Chevrel-phase Mo₃Se₄ by r2SCAN → ρ_calc 6.46 g/cm3, crystal binding energy relative to isolated atoms 4.46 eV/atom, electronic DOS g(EF) 0.507 per eV per atom; vs experiment: density 6.81 g/cm³ (rhombohedral Chevrel phase)
Mn₃Hf₂Si (space group P6₃/mmc, hexagonal) by r2SCAN → cell volume per atom 15.1 Å³ per atom
tetragonal Ti₂MgO₄ by r2SCAN → ρ_calc 4.01 g/cm3, ΔE vs. competing phases 18 meV/atom, crystal binding energy relative to isolated atoms 6.30 eV/atom; vs experiment: Ti2MgO4 (spinel, Fd-3m): density 4.05 g/cm³ (pycnometry)
CrHgPb₂O₆ (space group P2₁/m, monoclinic) by r2SCAN → ρ_calc 7.78 g/cm3, ΔE vs. competing phases 36 meV/atom, crystal binding energy relative to isolated atoms 4.06 eV/atom